| crystal | symmetry | case | theory | remark | γ_surf [J/m²] |
|---|---|---|---|---|---|
| strontium zirconium oxide (010) | C2/c, #15 | 10.0 Å thick layer | optB88-vdW | doubtful: it includes the strain energy of another functional's geometry | 1.42 |